Calculated properties

Formula	System	Theory	Remark	Result
Ru–F bond scission in RuF* to give Ru* and F* on O-modified Ru(0001) (11.8 O adatoms per nm²)	slab area 1.02 × 10⁻¹⁴ cm² per cell	harmonic transition-state theory on optB88-vdW//rev-vdW-DF2	the same calculation in rev-vdW-DF2 missed its lab check on clean surfaces' barriers	log10(k1/s⁻¹), forward step, T = 200 °C 1.1; log10(k1/s⁻¹), forward step, T = 300 °C 3.2; log10(k1/s⁻¹), forward step, T = 400 °C 4.7
methylated amorphous SiO2 (a model of SiOCH), with 2.8 Si-CH3 and 1.4 OH per nm²	reaction EtOH → OEt* + H* (by O-H scission, opening one of the surface's Si-O bonds; EtOH = ethanol), 1.45 nm² cell	optB88-vdW//r²SCAN+rVV10	not checked against measurements; one patch of a glass that a learned potential made; the slab may have a lower form	ΔE_rxn (separated reactants → adsorbed products) -0.80 eV
W(110) (clean surface)	HfI4 adsorbed on a full inhibitor layer of pyridine (bound by pyridine → C5H4N* + ½ H2; 4.7 per nm²), 1.48 nm² of surface per supercell	rev-vdW-DF2//r²SCAN+rVV10	not checked against measurements	adsorption energy of the intact molecule, negative when bound -0.43 eV
amorphous InGaZnO4 (cooled at 3 K/ps)	O atom (neighbours Ga at 1.88 Å (which has 4 O), Zn at 1.93 Å (4 O), Zn at 2.08 Å (4 O), Zn at 2.11 Å (4 O); 2.5 Å from the defect) at an O vacancy (charge +2; the missing O was bonded to 1 In, 1 Ga and 2 Zn; nearest metals Zn at 2.1 Å, In at 2.2 Å, Zn at 2.3 Å, Ga at 2.6 Å and Ga at 3.6 Å)	DFT (r2SCAN)	not checked against measurements; a learned potential made the glass; includes a lasting rearrangement of the glass; without the cell's charged background, about 0.2 eV higher per unit of positive charge; with the core hole its sign may differ	initial-state O 1s core-level shift (CLS) from the mean O binding energy in the defect-free film 0.15 eV; O 1s binding energy shift without final-state effects, relative to the same atom in the absence of the defect 0.59 eV